First-principles data

amorphous InGaZnO4 (a-InGaZnO4), Ga atom (bonded to 4 O at 1.81 to 1.91 Å), undefected host, quenched structure no. 8 by r²SCAN (remark: such values missed their lab check; a learned potential made the glass) => ⁷¹Ga C_Q -19.3 MHz, quadrupolar asymmetry parameter ηQ 0.77
gaseous IrF2Cl, name: chlorodifluoroiridium by ωB97X-D3(BJ) => central atom–ligand distance d(Ir–F) 1.839 angstrom, r(Ir-Cl) 2.183 angstrom, bond angle ∠(Cl–Ir–F) 99 degrees, θ(F–Ir–F) 163 degrees
(101) face of alpha-cristobalite SiO2 with 2.4 O-bound trimethylsilyl groups and 2.4 OH groups per square nanometre, adsorbed product of the step O-H* + SiMe3(NMe2) → O-SiMe3* + HNMe2, areal coverage of 0.61 per square nanometer by r2SCAN on r2SCAN+rVV10 geometries (remark: one of several forms of this termination; the product may have lower forms) => ΔE_vac (adsorbate-covered minus adsorbate-free surface) -0.05 eV
non-crystalline Hf2Si2O5N2, reaction Si-N + HF → Si-F + H-N of one molecule with one Si-N bond, at one 1.71 Å bond picked for a low transition state, with the attacked Si bonded to 1 O and 3 N, and the leaving N to 1 Si and 2 Hf at angles of 122° and 130° to the bond, in the product by r2SCAN+rVV10 (remark: a learned potential made the glass; the molecule splits at another bond first; the attacked bond doesn't fully break) => Si–N distance for the scissile bond (attacked to departing atom) 1.83 angstrom, distance between the attacked Si and the F of the molecule 1.66 angstrom, distance between the attacking molecule's fluorine and the transferring hydrogen 3.32 angstrom, internuclear distance r from the migrating H to the leaving-group N 1.03 angstrom